Relaxed structures from a DFT study of interstitial C in HfZrO4 (P21)

They can include metastable forms and reference structures, such as a clean host or a free molecule. Learned potentials proposed many of the starting structures, and made any amorphous part.

A periodic cell (CHf16O64Zr16, charge +2), relaxed in r2SCAN with forces of up to 0.25 eV/Å left:
97
Lattice="-0.0046 0 10.5321 10.0993 0 5.2652 -0.0023 10.1551 5.266" pbc="T T T"
O 2.331 1.146 2.103
Zr 0.79 2.708 2.349
C 3.157 1.898 2.813
O 2.744 3.068 3.204
O 0.208 1.309 3.826
O 0.198 6.385 3.889
O 5.48 1.244 4.023
O 0.188 3.881 4.007
O 2.857 5.804 4.523
O 8.02 0.642 4.598
O 2.959 0.665 4.671
Hf 3.973 2.461 5.227
Hf 1.203 -0.001 5.449
Hf 1.185 5.112 5.433
O 7.165 3.193 5.896
O 2.238 3.282 5.887
O 2.248 8.477 6.001
O 9.951 1.295 6.433
O 4.862 6.325 6.445
O 4.891 1.25 6.55
O 4.874 3.792 6.689
O 2.18 0.718 7.21
O 7.258 0.721 7.222
O 7.18 5.739 7.153
O 2.187 5.831 7.152
Zr 1.184 2.56 7.698
Zr 1.229 7.649 7.744
Zr 6.281 7.583 7.717
Zr 6.255 2.552 7.77
Zr 3.883 5.096 8.057
Zr 8.881 5.188 8.083
Zr 4.141 10.118 8.177
O 2.886 3.262 8.601
O 7.996 3.257 8.575
O 7.999 8.263 8.585
O 2.93 8.385 8.625
O 0.188 1.284 9.072
O 5.221 1.274 9.141
O 5.239 6.346 9.131
O 0.185 6.37 9.114
O 0.179 3.821 9.263
O 5.244 3.81 9.336
O 0.229 8.905 9.336
O 5.342 8.865 9.364
O 7.925 0.767 9.842
O 7.886 5.833 9.836
O 2.843 5.855 9.809
O 2.833 0.751 9.898
Hf 3.839 2.553 10.345
Hf 8.921 2.562 10.369
Hf 3.889 7.631 10.359
Hf 8.946 7.63 10.372
Hf 1.16 5.108 10.639
Hf 6.213 5.079 10.698
Hf 6.317 10.151 10.773
O 2.086 3.303 11.207
O 7.228 3.28 11.218
O 2.226 8.349 11.25
O 7.292 8.334 11.266
O 4.919 1.255 11.692
O 9.924 1.286 11.7
O 4.839 6.356 11.746
O 9.911 6.377 11.742
O 4.791 3.805 11.927
O 9.925 3.831 11.882
O 9.97 8.929 11.933
O 4.9 8.887 11.957
O 2.136 5.739 12.446
O 7.208 0.704 12.47
O 7.185 5.769 12.452
Zr 6.186 2.536 12.978
Zr 1.205 7.614 12.985
Zr 6.26 7.627 13.018
Zr 8.92 5.104 13.311
Zr 3.906 5.18 13.29
Zr 3.876 10.143 13.354
Zr 8.935 10.146 13.359
O 7.897 3.25 13.846
O 2.9 8.306 13.9
O 7.961 8.342 13.892
O 5.25 6.353 14.394
O 5.094 3.794 14.567
O 0.217 8.898 14.575
O 5.248 8.879 14.621
O 7.9 5.812 15.09
Hf 8.865 2.541 15.534
Hf 8.95 7.619 15.629
Hf 3.883 7.623 15.656
Hf 6.213 5.041 15.929
Hf 1.113 10.132 15.85
Hf 6.256 10.147 15.948
O 7.294 8.36 16.506
O 9.916 6.38 17.006
O 9.7 3.913 17.052
O 4.925 8.866 17.213
O 9.958 8.902 17.192
Zr 8.912 10.15 18.551

A periodic cell (CHf16O64Zr16), relaxed in r2SCAN with forces of up to 0.28 eV/Å left:
97
Lattice="-0.0046 0 10.5321 10.0993 0 5.2652 -0.0023 10.1551 5.266" pbc="T T T"
O 2.071 0.55 2.061
Zr 1.112 2.499 2.594
Zr 3.875 0.019 2.826
O 2.881 3.245 3.275
O 0.162 1.284 3.933
O 5.247 1.288 3.897
O 0.184 6.368 3.881
O 0.185 3.828 4.101
O 2.85 0.779 4.602
O 7.922 0.79 4.592
O 2.851 5.806 4.556
Hf 3.883 2.562 5.11
Hf 6.244 0.024 5.448
Hf 1.169 5.112 5.449
Hf 1.174 0.025 5.475
O 2.191 3.291 5.958
O 7.294 3.326 5.982
O 2.182 8.322 5.956
O 4.866 1.296 6.467
O 9.861 1.294 6.536
O 4.836 6.355 6.489
O 4.858 3.822 6.671
O 2.156 0.726 7.228
O 7.204 0.714 7.197
O 2.145 5.783 7.189
O 7.172 5.769 7.233
Zr 1.176 2.587 7.736
Zr 6.256 2.577 7.711
Zr 1.213 7.667 7.745
Zr 6.225 7.622 7.778
Zr 8.907 0.021 8.072
Zr 3.846 5.086 8.103
Zr 8.911 5.097 8.08
O 2.906 3.201 8.607
O 7.992 3.217 8.601
O 2.909 8.386 8.618
O 7.946 8.354 8.63
O 5.312 1.252 9.102
O 0.087 6.455 9.097
O 0.237 1.333 9.195
O 5.201 6.354 9.164
O 5.325 3.825 9.295
O 0.195 3.915 9.346
O 5.254 8.907 9.348
O 0.188 8.933 9.356
O 2.728 6.04 9.717
O 7.892 5.828 9.843
O 2.969 0.57 9.865
O 7.92 0.721 9.876
Hf 4.075 2.426 10.349
Hf 8.911 2.555 10.404
Hf 8.933 7.642 10.382
Hf 3.859 7.654 10.363
Hf 6.212 5.086 10.718
Hf 1.049 5.352 10.657
Hf 1.212 0.036 10.755
C 2.483 3.746 10.789
O 2.155 2.546 11.201
O 7.25 3.285 11.247
O 7.253 8.368 11.248
O 2.178 8.387 11.252
O 4.817 6.347 11.733
O 9.895 6.373 11.738
O 4.913 1.234 11.788
O 9.911 1.314 11.781
O 9.906 3.842 11.946
O 4.874 8.896 11.941
O 4.929 3.789 11.984
O 9.917 8.903 11.951
O 2.135 5.835 12.431
O 7.241 0.709 12.482
O 7.184 5.803 12.464
Zr 6.214 7.637 13.011
Zr 1.167 7.67 13.042
Zr 6.266 2.546 13.056
Zr 3.854 5.107 13.316
Zr 8.894 5.122 13.322
Zr 3.87 10.152 13.328
Zr 8.939 0.05 13.382
O 7.972 3.264 13.896
O 2.916 8.287 13.857
O 7.908 8.362 13.89
O 5.221 6.355 14.401
O 5.236 3.826 14.617
O 0.207 8.932 14.633
O 5.258 8.88 14.612
O 7.878 5.853 15.117
Hf 3.875 7.625 15.637
Hf 8.884 7.691 15.629
Hf 8.983 2.597 15.662
Hf 6.205 5.104 15.983
Hf 6.251 10.118 15.998
O 7.221 8.344 16.535
O 9.788 6.449 17.067
O 10.031 3.86 17.212
O 4.858 8.876 17.227
O 9.91 8.946 17.228

A periodic cell (CHf16O64Zr16), relaxed in r2SCAN with forces of up to 0.40 eV/Å left:
97
Lattice="-0.0046 0 10.5321 10.0993 0 5.2652 -0.0023 10.1551 5.266" pbc="T T T"
O 2.122 0.734 1.864
Zr 1.163 2.576 2.481
Zr 3.835 0.013 2.751
O 2.923 3.176 3.287
O 5.207 1.261 3.844
O 0.176 1.292 3.868
O 0.194 6.405 3.892
O 0.22 3.86 4.077
O 2.835 0.715 4.538
O 7.858 0.781 4.557
O 3.021 5.56 4.584
Hf 3.865 2.549 5.077
Hf 1.154 0.034 5.429
Hf 6.197 0.019 5.429
Hf 1.225 5.163 5.461
O 2.05 7.491 5.779
O 2.176 3.242 5.935
O 7.232 3.261 5.979
O 4.82 1.268 6.472
O 9.79 1.353 6.511
O 4.911 6.272 6.554
O 4.861 3.782 6.672
O 2.135 0.711 7.175
O 7.161 0.684 7.208
O 7.232 5.767 7.198
O 2.057 5.607 7.319
Zr 6.232 2.544 7.747
Zr 1.208 2.606 7.714
Zr 1.127 7.573 7.767
Zr 6.249 7.607 7.785
Zr 8.915 0.023 8.052
Zr 3.855 0.062 8.084
Zr 3.867 5.08 8.089
Zr 8.922 5.101 8.096
O 2.864 8.308 8.532
O 2.912 3.294 8.603
O 7.953 3.259 8.608
O 7.923 8.347 8.607
O 5.208 1.281 9.132
O 0.1 1.372 9.091
O 0.162 6.372 9.157
O 5.229 6.36 9.169
O 5.258 3.827 9.329
O 0.189 3.858 9.332
O 0.186 8.906 9.327
O 5.208 8.894 9.356
O 2.751 0.971 9.701
O 7.886 0.736 9.824
O 7.897 5.861 9.833
O 2.842 5.849 9.86
Hf 3.865 2.583 10.357
Hf 8.938 2.571 10.365
Hf 3.858 7.632 10.368
Hf 8.948 7.673 10.375
Hf 1.09 0.23 10.601
Hf 1.162 5.107 10.717
Hf 6.234 5.099 10.709
O 2.187 3.331 11.239
O 7.255 3.288 11.228
O 7.253 8.393 11.23
O 2.186 8.375 11.29
O 4.808 1.254 11.701
O 9.888 1.298 11.729
O 4.843 6.37 11.732
O 9.812 6.364 11.78
O 4.877 3.807 11.922
O 9.918 3.833 11.919
O 10.032 8.93 11.897
O 4.803 8.886 11.956
O 7.157 0.702 12.435
O 2.144 5.845 12.491
O 7.18 5.79 12.456
Zr 6.216 2.54 12.992
Zr 6.223 7.646 12.976
Zr 1.06 7.663 12.962
Zr 8.874 0.058 13.311
Zr 3.857 5.055 13.307
Zr 8.902 5.096 13.312
O 7.961 8.309 13.842
O 7.918 3.262 13.861
O 2.644 8.382 14.168
O 5.292 6.329 14.374
O 5.237 8.894 14.546
O 0.085 8.998 14.55
O 5.266 3.785 14.585
O 7.91 5.791 15.113
Hf 8.897 2.603 15.611
Hf 8.888 7.635 15.613
Hf 4.063 7.459 15.685
C 2.421 8.717 15.653
Hf 6.248 5.025 15.977
Hf 6.197 10.14 15.957
O 7.204 8.323 16.468
O 9.88 6.388 17.014
O 9.911 3.862 17.201
O 4.904 8.844 17.247
O 9.844 8.919 17.157

A periodic cell (CHf16O64Zr16, charge -2), relaxed in r2SCAN with forces of up to 0.50 eV/Å left:
97
Lattice="-0.0046 0 10.5321 10.0993 0 5.2652 -0.0023 10.1551 5.266" pbc="T T T"
O 2.219 1.044 1.946
Zr 1.125 2.762 2.477
O 2.882 3.303 3.365
O 5.267 1.3 3.906
O 0.217 1.421 3.9
O 0.186 6.42 3.859
O 0.183 3.924 4.066
O 7.915 0.747 4.559
O 2.896 5.777 4.565
O 2.938 0.756 4.661
Hf 3.899 2.556 5.099
Hf 1.188 0.032 5.349
Hf 6.232 0.032 5.441
Hf 1.197 5.146 5.471
O 2.082 8.104 5.76
O 2.196 3.282 5.956
O 7.242 3.279 5.953
O 4.87 1.295 6.497
O 9.919 1.366 6.471
O 4.853 6.352 6.469
O 4.888 3.821 6.693
O 2.128 0.683 7.199
O 7.247 0.702 7.175
O 2.148 5.729 7.223
O 7.206 5.835 7.174
Zr 6.268 2.52 7.746
Zr 1.185 2.563 7.717
Zr 6.184 7.66 7.728
Zr 1.267 7.785 7.681
C 1.642 9.971 7.683
Zr 9.09 0.028 8.044
Zr 3.854 0.025 8.06
Zr 3.868 5.102 8.09
Zr 8.902 5.167 8.069
Zr 3.757 10.011 8.114
O 3.116 7.948 8.537
O 2.909 3.195 8.603
O 7.962 3.293 8.587
O 7.931 8.326 8.575
O 0.158 1.334 9.105
O 5.215 1.28 9.128
O 0.22 6.419 9.141
O 5.305 6.327 9.159
O 0.208 3.864 9.313
O 5.242 8.905 9.327
O 5.24 3.798 9.36
O 0.035 8.912 9.432
O 7.9 0.799 9.805
O 7.917 5.788 9.846
O 2.85 0.665 9.889
O 2.923 5.719 9.9
Hf 8.898 7.64 10.331
Hf 3.857 2.537 10.394
Hf 8.93 2.586 10.361
Hf 3.917 7.576 10.393
Hf 6.227 0.043 10.676
Hf 6.233 5.063 10.72
Hf 1.159 5.154 10.675
O 2.186 8.343 11.131
O 2.183 3.346 11.231
O 7.238 3.274 11.227
O 7.15 8.299 11.165
O 4.882 1.285 11.713
O 9.905 1.303 11.709
O 9.913 6.388 11.746
O 4.859 6.334 11.757
O 9.682 8.87 11.778
O 9.915 3.844 11.924
O 4.844 8.91 11.924
O 4.86 3.803 11.955
O 7.21 0.704 12.447
O 2.128 5.802 12.471
O 7.216 5.788 12.461
Zr 6.216 2.522 13.02
Zr 1.171 7.682 12.984
Zr 6.251 7.658 12.986
Zr 8.942 0.046 13.312
Zr 3.861 5.098 13.332
Zr 8.96 5.151 13.322
O 2.933 8.297 13.801
O 7.946 3.263 13.853
O 7.923 8.317 13.856
O 5.249 6.367 14.4
O 5.244 3.84 14.599
O 0.193 8.947 14.551
O 5.252 8.914 14.572
O 7.912 5.802 15.103
Hf 8.93 2.569 15.596
Hf 3.897 7.606 15.586
Hf 8.871 7.629 15.645
Hf 6.221 5.077 15.973
Hf 1.154 10.084 16.046
O 7.204 8.381 16.494
O 9.894 6.416 17.014
O 4.801 8.887 17.145
O 9.865 3.915 17.155
O 9.92 8.93 17.206

A periodic cell (CHf16O64Zr16, charge +3, atomic moments summing to 0.8 μB), relaxed in r2SCAN with forces of up to 0.21 eV/Å left:
97
Lattice="-0.0046 0 10.5321 10.0993 0 5.2652 -0.0023 10.1551 5.266" pbc="T T T"
O 2.151 0.746 1.978
Zr 1.149 2.62 2.566
Zr 3.891 0.026 2.842
O 2.893 3.27 3.368
O 0.172 6.312 3.825
O 0.185 1.272 3.913
O 5.246 1.286 3.904
O 0.187 3.809 4.105
O 2.858 0.737 4.592
O 7.908 0.734 4.577
O 2.893 5.829 4.554
Hf 3.876 2.56 5.116
Hf 1.161 0.011 5.445
Hf 1.198 5.089 5.442
Hf 6.217 0.028 5.453
O 2.123 8.174 5.695
O 2.206 3.304 5.995
O 7.249 3.279 6.004
O 4.837 1.294 6.505
O 4.941 6.318 6.505
O 9.801 1.389 6.578
O 4.871 3.808 6.678
O 2.146 0.707 7.209
O 7.166 0.686 7.216
O 7.246 5.811 7.2
O 2.191 5.851 7.161
Zr 1.182 2.555 7.735
Zr 6.23 2.559 7.768
Zr 1.114 7.61 7.789
Zr 6.285 7.629 7.774
Zr 3.899 0.11 8.043
Zr 8.9 0.033 8.088
Zr 8.9 5.045 8.078
Zr 3.858 5.077 8.07
O 2.866 8.338 8.546
O 7.945 3.24 8.639
O 2.874 3.272 8.637
O 8.063 8.348 8.62
O 0.159 6.338 9.088
O 5.223 6.361 9.132
O 0.17 1.256 9.183
O 5.238 1.292 9.16
O 0.164 3.792 9.313
O 5.244 3.823 9.334
O 0.175 8.885 9.338
O 5.257 8.897 9.327
O 2.872 0.784 9.849
O 2.836 5.821 9.819
O 7.869 5.841 9.846
O 7.885 0.732 9.86
Hf 3.874 7.613 10.331
Hf 8.909 2.543 10.4
Hf 3.88 2.56 10.382
Hf 8.864 7.549 10.395
Hf 1.179 5 10.646
Hf 6.189 0.008 10.697
Hf 6.189 5.084 10.71
Hf 1.146 0.354 10.835
O 2.127 3.17 11.222
O 2.195 8.335 11.243
O 7.23 8.364 11.221
O 7.235 3.301 11.263
O 4.826 6.369 11.741
O 9.909 6.369 11.727
O 4.842 1.269 11.762
O 9.892 1.278 11.771
O 4.831 3.817 11.93
O 9.921 3.821 11.938
O 4.806 8.901 11.946
O 10.006 8.982 11.893
O 2.146 5.724 12.41
O 7.189 5.818 12.444
O 7.183 0.709 12.46
Zr 1.056 7.465 12.76
Zr 6.194 2.569 13.008
Zr 6.218 7.649 12.967
Zr 8.854 0.066 13.296
Zr 3.866 5.077 13.343
Zr 8.879 5.07 13.303
O 7.912 3.24 13.886
O 7.931 8.328 13.851
O 2.66 8.373 14.036
O 5.263 6.363 14.409
O 5.243 3.828 14.595
O 0.454 8.706 14.62
O 5.173 8.896 14.569
C 1.769 8.659 15.007
O 7.899 5.799 15.087
Hf 8.883 2.57 15.628
Hf 8.861 7.624 15.589
Hf 4.095 7.493 15.684
Hf 6.272 5.033 15.985
O 7.192 8.346 16.492
O 9.888 6.323 16.902
O 9.918 3.852 17.215
O 4.826 8.857 17.203
O 9.862 8.884 17.181
